{"formula": "BaPt₄Au", "sg": "No. 65", "xc": "DFT (r2SCAN)", "net magnetic moment [μB per atom]": 0.00}
{"formula": "Ca₂Lu₂O₅", "sg": "No. 12", "xc": "DFT (r2SCAN)", "volume [Å³ per atom]": 14.6}